Calculated properties

amorphous indium gallium oxide with an atomic In:Ga ratio of 3:1, In atom (bonded to 5 O; 3.82 Å from the defect) at interstitial H (charge -1; as H on metal; nearest metals Ga at 1.7 Å, In at 2.3 Å, Ga at 2.9 Å, Ga at 3.2 Å and In at 3.3 Å) by LAK on r2SCAN geometries (remark: such values missed their lab check, which had only other elements; a learned potential made the glass; usually not the lowest form at this charge; the sign means little, as η is near 1) -> quadrupole coupling C_Q of ¹¹⁵In 277 MHz
RuO4 adsorbed on aminated monoclinic HfO2(001), with 3.8 bridging NH2 and 3.8 bridging OH per nm², coverage 0.95 per nm², intact by r2SCAN+rVV10 (remark: the surface is metastable, as it has a lower form) -> deformation energy of the surface 0.10 eV, deformation energy of the adsorbate 0.03 eV, interaction energy of the deformed adsorbate and surface -0.91 eV, nonlocal dispersion term of the adsorption energy -0.33 eV, zero-point energy change on adsorption 0.01 eV, highest harmonic wavenumber of the adsorbate 973 cm-1
dissociation of adsorbed SiBr$_2$CH$_3$ into adsorbed SiBrCH$_3$ and Br on W(110) by r2SCAN+rVV10//rev-vdW-DF2 (remark: the same calculation in rev-vdW-DF2 missed its lab check; further bonds break past the saddle; the top lies below the separated reactants or products) -> activation barrier from the adsorbed reactant 0.00 eV
NbAl$_3$ [I4/mmm, no. 139], TiAl3-type (D022) structure, pulled in tension along [001] under a constant hydrostatic pressure of 4 GPa, other stresses allowed to relax, with stress and strain zeroed at the pressurized state by r²SCAN -> volume change (at 1% tensile strain) 0.7 %, volume change (at 2.5% tensile strain) 1.8 %, volume change (at 5% tensile strain) 3.7 %, volume change (at 7.5% tensile strain) 5.7 %, volume change (at 10% tensile strain) 7.8 %, volume change (at 12.5% tensile strain) 9.9 %
CH$_3$NCH$_2$* on Co/Si-terminated CoSi(100) with Si* preadsorbed at 12.8 nm⁻², in-plane cell area 1.17 nm² by rev-vdW-DF2 -> shortest bond from adsorbate C to surface Si 1.91 Å, shortest bond from adsorbate N to surface Si 1.75 Å, longest C-H bond length within the adsorbate 1.11 Å, C-N bond length within the adsorbate 1.45 Å
Si vacancy near the pseudomorphic Si$_{0.5}$Ge$_{0.5}$/Si(001) interface, d = 4.8 Å into Si from interface 1, 4 bonded Si neighbours by TASK (remark: one site in one model; one charge is only metastable; the same calculation in HSE06 missed its lab check) -> transition level above valence band of Si0.5Ge0.5 (+1/0) -0.42 eV
gas-phase dissociative ionization e⁻ + MgCp(OSiMe3) → MgCp⁺ + OSiMe3 + 2 e⁻ by r2SCAN-D4//ωB97X-D3(BJ) (remark: not checked against measurements) -> thermochemical threshold energy at 0 K 11.39 eV
C-type Y$_2$O$_3$, titanium dopant on an yttrium site (TiY), Y site type: 6 × O at mean 2.28 Å, spin polarization 0 μB at q = +1 and 1 μB at q = 0 by r²SCAN (remark: the host also self-traps holes; such barriers missed their lab check, and real ones can be far lower) -> classical capture barrier from the configuration-coordinate curves (hole capture at charge 0) 1.11 eV, Marcus capture barrier (hole capture at charge 0) 1.03 eV
Sn at the symmetric (11-24)[1-100] tilt GB in Ru (hcp), solute in place of Ru, solute density per area 3.1 nm⁻² by r2SCAN + Landauer transport (remark: this method missed its lab check on pure metals' clean boundaries; may not be converged) -> specific resistance added to the clean boundary's 0.017 fΩ m², specific resistance 0.760 fΩ m², mean electron reflection probability 57.2 %, Landauer conductance per area 0.7530 ×10¹⁵ S/m²
reaction Ti(CH3)2Cp2* → Ti(CH3)Cp2* + CH3* on Si-terminated C54-TiSi2(111) precovered with 2.8 (Cp) per nm², in-plane cell area 1.82 nm² by harmonic transition-state theory on optB88-vdW//rev-vdW-DF2 (remark: the same calculation in rev-vdW-DF2 missed its lab check on clean surfaces' barriers; no saddle, and the path may rise further; may be too fast, as any rise to the separated fragments isn't counted) -> log10 of the forward rate constant in s⁻¹ (200 °C) 9.8, log10 of the forward rate constant in s⁻¹ (300 °C) 10.2, log10 of the forward rate constant in s⁻¹ (400 °C) 10.5
Ge(100)-(2×1), with one SH and one H on each dimer, and every SH on the same side of the row, reaction S-H* + AlMe3 → S-AlMe2* + CH4 (first ligand exchange), 1.28 nm² cell by transition-state theory on HSE06-D3(BJ)//r2SCAN+rVV10 (remark: r2SCAN+rVV10 missed its lab check on barriers) -> log10 of the rate of crossing the barrier in s⁻¹ (from the gas at 1 Torr, per free site, 100 °C) 3.2, log10 of the rate of crossing the barrier in s⁻¹ (from the gas at 1 Torr, per free site, 200 °C) 2.4, log10 of the rate of crossing the barrier in s⁻¹ (from the gas at 1 Torr, per free site, 300 °C) 1.8, log10 of the rate of crossing the barrier in s⁻¹ (from the gas at 1 Torr, per free site, 400 °C) 1.5, log10 of the rate constant of crossing the barrier in s⁻¹ (from the adsorbed state, 100 °C) 5.4, log10 of the rate constant of crossing the barrier in s⁻¹ (from the adsorbed state, 200 °C) 7.0
Ni$_3$Si [Pm-3m, no. 221], vacancy-assisted osmium migration, substituting for Ni, as a complex with a vacant Ni site by r²SCAN -> Bader charge of Os (at the transition state) -0.92 e, magnetic moment of Os (at the transition state) 0 μB, relaxation volume (at the transition state) 2.5 Å³, shortest Os-Si distance (at the transition state) 2.30 Å, shortest Os-Ni distance (at the transition state) 2.45 Å
bare 4H-polytype SiC(11-20), Cl atom (in Cl3Si; bonded to Si, and to Si of the surface) of reacted SiCl4 (split into Cl3Si (on C and Si) and Cl (on Si)), adsorbed at a surface density of 0.93 × 10¹⁴ per cm² by PBEsol ΔSCF on r2SCAN+rVV10 geometries (remark: not checked against measurements; other products may be lower) -> core-level Cl 2p3/2 binding-energy shift (relative to Cl bonded to Si in gaseous SiCl4) -0.67 eV
bare (010) β-Ga$_2$O$_3$, Cl atom (in Cl4Si2; bonded to Si; one of 4 alike) of reacted Si2Cl6 (split into Cl4Si2 (on O) and 2 × Cl (on Ga)), adsorbed at a surface density of 0.73 × 10¹⁴ per cm² by r2SCAN+rVV10 (remark: the surface is metastable, as it has a lower form; other products may be lower) -> bond length Cl-Si 2.04 Å, height above the adsorbate-free surface's top heavy atom 4.1 Å
hydroxyl-terminated wurtzite ZnO(0001) with bridging OH at a surface density of 5.6 nm⁻², surface Zn atom (bonded to 4 O; 1.4 Å below the adsorbate-free surface's top heavy atom) beside intact adsorbed ZnEt2, adsorbed at a surface density of 0.92 × 10¹⁴ per cm² by PBEsol ΔSCF on r2SCAN+rVV10 geometries (remark: its lab check passed, but had no case like this; the slab has an unscreened polarization field; the slab's own field lowers the top's lines by roughly 0.2 eV against the substrate's; at best metastable, as a reacted form is lower; a bond of the surface opens) -> core-level Zn 2p3/2 binding-energy shift (relative to the substrate's own line) 0.42 eV
polar orthorhombic (Pca21) HfO2 with Ti on 12.5% of the cation sites, (001) film at +2% biaxial strain, one quasi-random Hf28Ti4O64 cell, uniform polarization reversal with oxygen crossing the cation planes, through Pbcm by LDA (remark: the same calculation in r2SCAN+rVV10 missed its lab check; real films switch at far lower fields) -> intrinsic coercive field from the path's steepest slope (forward) 15.4 MV/cm, intrinsic coercive field from the path's steepest slope (backward) 15.5 MV/cm
bixbyite In$_2$O$_3$ exposing an adsorbate-free (111) plane, Cl atom (in Cl4Ta; bonded to Ta, and to In of the surface; Cl-Ta 2.85 Å, Cl-surface In 2.52 Å) of reacted TaCl5 (split into Cl4Ta (on In and O) and Cl (on In)), adsorbed at a surface density of 0.56 × 10¹⁴ per cm² by r2SCAN ΔSCF on r2SCAN+rVV10 geometries (remark: not checked against measurements; other products may be lower) -> core-level Cl 2p3/2 binding-energy shift (relative to Cl bonded to Ta in gaseous TaCl5, a mean over 5 such atoms) -2.52 eV, initial-state part of the Cl 2p3/2 shift (relative to Cl bonded to Ta in gaseous TaCl5, a mean over 5 such atoms) -1.43 eV, final-state (screening) part of the Cl 2p3/2 shift (relative to Cl bonded to Ta in gaseous TaCl5, a mean over 5 such atoms) -1.09 eV
the reaction N2H4* → NH2NH* + H* on Mo(321) precovered with 1.8 acac per nm², 1.67 nm² cell, acac: acetylacetonate by r2SCAN+rVV10//rev-vdW-DF2 (remark: the same calculation in rev-vdW-DF2 missed its lab check on clean surfaces' barriers; the layer has a lower arrangement that the search missed; any barrier to entering the layer is left out) -> energy of the transition state relative to the gas-phase reactant -1.39 eV
oxygen vacancy (V_O) close to the interface of ZnO(11-20) with amorphous Al$_2$O$_3$, interface 2, 5.6 Å into ZnO, 4×Zn coordination by HSE06 (remark: one site in one model) -> net spin moment (charge state +2) 0.00 μB, shortest distance across the vacancy, Zn-Zn (charge state +2) 3.95 Å
Ta at the coincidence interface of Rh(111) with Ta-terminated WC-type TaN(0001), 1 solute per 1.00 nm², 16:13 surface unit cell match, twist angle 13.9°, TaN strain 1.5% and 1.5% by r²SCAN (remark: not checked against measurements; an idealized interface, with no sites tried inside the TaN) -> segregation energy from a substitutional site in bulk Rh (negative if bound) (most stable site) 0.20 eV
dissociation of adsorbed MoOCl$_4$ into adsorbed MoCl$_4$ and O on the Mo-covered, Si-terminated Mo$_3$Si(110) surface (17.7 Mo nm⁻²), in-plane cell area 1.35 nm² by RPBE//rev-vdW-DF2 (remark: the saddle has no imaginary mode on a rigid slab; a reactant or product has no intact minimum) -> energy of the transition state relative to the gas-phase reactant -5.70 eV, energy of the transition state less that on the clean surface, both relative to the gas -4.51 eV
In vacancy close to the interface between HfO$_2$ and the In-terminated InAs(001) surface, in InAs, 1.0 Å from HfO$_2$/InAs interface 2, lower cation-terminated InAs(001) face, site coordinated by 2 As and 2 O by HISS (remark: one site in one model; the defect moves or rebonds away from this site; includes a wider rearrangement of the stack; the same calculation in HSE06 missed its lab check) -> effective correlation energy U (charge -1) 0.80 eV, effective correlation energy U (charge -2) -0.88 eV
interface-adjacent O vacancy for o-Hf$_{0.5}$Zr$_{0.5}$O$_2$(100) on a-Al$_2$O$_3$, site in the amorphous Al$_2$O$_3$ film, 4.2 Å off interface 1, CN = 3 (Al) by HISS (remark: one site in one model; not converged with the cell's size; a lower structure may be missing; the same calculation in HSE06 missed its lab check) -> effective correlation energy U (charge +1) -0.12 eV
hexagonal La2O3 [P-3m1], C on La's site, net spin 1 μB at charge +2 and 0 μB at charge +1 by DD-r2SCAN + one-dimensional multiphonon theory with HSE06 coupling (remark: the same atoms are lower as another defect; the host also self-traps holes; from an extrapolated curve; such values missed their lab check badly, and real capture can be far faster) -> direct multiphonon capture cross-section at 300 K (hole capture at charge +1) 1.8e-16 cm²
surface site with coordination number 5 on α-AlF$_3$(01-12), reaction Al* + 3 F* + 3 CH3SH(g) → Al vacancy + Al(SCH3)3(g) + 3 HF(g) at a top Al atom (originally bonded to 5 F), surface area of 1.92 nm² per cell by rev-vdW-DF2//r2SCAN+rVV10 (remark: r2SCAN+rVV10 missed its lab check on which materials etch) -> overall reaction energy per atom removed 6.97 eV
Ir [Fm-3m, no. 225], complex of substitutional Al_Ir with off-centre F_Ir, periodic simulation cell of 108 sites by RPBE on rescaled r2SCAN geometries (remark: not checked against measurements; may include binding to the vacancy beside F; only an order of magnitude, with no vibrational entropy) -> log10 of the equilibrium pairing constant (the pairs' concentration over the product of the lone atoms', all per host atom, in dilute solution at 100 °C) 12.8, log10 of the equilibrium pairing constant (the pairs' concentration over the product of the lone atoms', all per host atom, in dilute solution at 400 °C) 7.3
HfC [Fm-3m, no. 225], diffusion of interstitial cobalt by optB86b-vdW on r2SCAN geometries (remark: not checked against measurements) -> migration barrier (in all three dimensions) 0.76 eV, solution energy at the highest saddle (against bulk Co) 6.55 eV
the reaction CH4* → CH3* + H* on Al-terminated γ-TiAl(110) precovered with 10.2 CH3 per nm², 1.37 nm² cell by r2SCAN+rVV10//rev-vdW-DF2 (remark: the same calculation in rev-vdW-DF2 missed its lab check on clean surfaces' barriers; the layer has a lower arrangement that the search missed; the surface itself rearranges; counts from the reactant's rearranged layer; may include a further rebuilding of the surface; the slab's lower magnetic state isn't used) -> energy of the transition state relative to the gas-phase reactant 2.08 eV, energy of the transition state less that on the clean surface, both relative to the gas 0.67 eV
amorphous In-Ga-Zn-O (In:Ga:Zn = 5:1:6), Zn atom (bonded to 4 O; 3.55 Å from the defect) at an O vacancy (charge 0; the missing O was bonded to 1 In and 2 Zn; nearest metals In at 1.3 Å, Zn at 1.7 Å, Zn at 2.7 Å, Zn at 2.8 Å and Zn at 3.2 Å) by HSE06 on r2SCAN geometries (remark: such values missed their lab check; a learned potential made the glass; includes a lasting rearrangement of the glass) -> quadrupole coupling C_Q of ⁶⁷Zn 25.3 MHz
Cl-covered Ge(001)-2×1, reaction PH3(g) + Cl* → PH2* + HCl(g) (exchange with a surface group; the two bonds swap partners) at a surface Sn atom next to Ge, 2.56 nm² cell by r2SCAN+rVV10 (remark: not checked against measurements) -> adsorption energy before reaction (negative if bound) -0.29 eV, reaction energy (from the separated reactants to the separated products) 0.19 eV, reaction energy (from the separated reactants to the adsorbed products, before desorption) 0.07 eV, desorption energy of the gaseous product 0.11 eV
cleavage of hydrogen from surface-bound NH$_3$, with NH$_2$ and H both staying adsorbed, on Mo$_5$Si$_3$(110) terminated by silicon by r2SCAN+rVV10//rev-vdW-DF2 (remark: not checked against measurements) -> reaction energy (each species adsorbed separately) -0.89 eV
monoclinic ZrO2 [P21/c], Ca on Zr's site, charge -1, spin 1/2, about C1 symmetry, nucleus: Zr with 7 O at 2.05 to 2.24 Å, 2.22 Å from the atom with the most spin by r2SCAN on HSE06 geometries (remark: this charge is never the stable one; the isotropic part lacks core polarization; in a test radical the isotropic part was over 25% off the all-electron value) -> axial ⁹¹Zr hyperfine coupling b (A∥ = a + 2b) 0.51 MHz